Within r2SCAN+rVV10 shifted to the HSE06 gap, C<sub>17</sub>H<sub>14</sub>O<sub>5</sub>S (P-1) is found to have an E<sub>onset</sub> (direct absorption, α = 1/μm) of 3.83 eV, a calculated energy difference ΔE (absorption onset minus band gap) of 0.12 eV, an E<sub>onset</sub> (direct absorption, α = 10/μm) of 3.83 eV, an α at 589 nm (direct transitions only) of 0.00 per μm and a theoretical maximum power conversion efficiency of a 0.5 μm thick solar cell from direct absorption of 0.2 %. FeP<sub>2</sub>TeO<sub>8</sub> (P-1) was studied in r2SCAN+U shifted to the HSE06 gap, where its E<sub>onset</sub> (direct absorption, α = 1/μm) equals 3.37 eV, its calculated energy difference ΔE (absorption onset minus band gap) equals 0.27 eV, its E<sub>onset</sub> (direct absorption, α = 10/μm) equals 4.96 eV, its α at 589 nm (direct transitions only) equals 0.00 per μm and its theoretical maximum power conversion efficiency of a 0.5 μm thick solar cell from direct absorption equals 1.3 %. Within r2SCAN+U shifted to the HSE06 gap, pyroxene SrMnGe<sub>2</sub>O<sub>6</sub> is found to have an E<sub>onset</sub> (direct absorption, α = 1/μm) of 3.86 eV, a calculated energy difference ΔE (absorption onset minus band gap) of 0.91 eV, an E<sub>onset</sub> (direct absorption, α = 10/μm) of 5.35 eV, an α at 589 nm (direct transitions only) of 0.00 per μm and a theoretical maximum power conversion efficiency of a 0.5 μm thick solar cell from direct absorption of 0.9 %. Within r2SCAN+U shifted to the HSE06 gap, BaSr3Co4O12 (P1) is found to have an E<sub>onset</sub> (direct absorption, α = 1/μm) of 3.02 eV, a calculated energy difference ΔE (absorption onset minus band gap) of 0.27 eV, an E<sub>onset</sub> (direct absorption, α = 10/μm) of 3.21 eV, an α at 589 nm (direct transitions only) of 0.00 per μm and a theoretical maximum power conversion efficiency of a 0.5 μm thick solar cell from direct absorption of 4.5 %.